Simulation summary

[r2SCAN+rVV10] fluorinated α-Al2O3(0001), with 15.3 F per nm², reaction Al* + F* + NH3(g) → Al(NH2)* + HF(g) at a top Al atom (originally bonded to 3 O and 3 F), 1.37 nm² cell (remark: not checked against measurements): reaction energy of the ligand's uptake = 0.81 eV
[RPBE//r2SCAN+rVV10] fluorinated monoclinic ZrO2(-111), with 18.0 F per nm², reaction Zr* + F* + CH3SH(g) → Zr(SCH3)* + HF(g) at a top Zr atom (originally bonded to 6 F; already out on the surface, 6.4 Å from its lattice site), in a rebuilt form of the surface, 1.33 nm² cell (remark: not checked against measurements; the surface has many rebuilt forms, and lower ones may exist; the surface is metastable, as it has a lower form): reaction energy of the ligand's uptake = 1.90 eV